We ran PBEsol on HSE06 geometries on Ga_i-B_Ga in GaN (gallium(III) nitride) (charge 0, spin 1/2, about Cs symmetry, nucleus: Ga with 3 N at 1.93 to 1.95 Å and 1 B at 2.02 Å, 2.74 Å from the atom with the most spin) and found that its quadrupole coupling eQVzz/h of ⁶⁹Ga is 11.3 MHz and its net spin on the atom (in its Voronoi cell) is 0.126 electrons.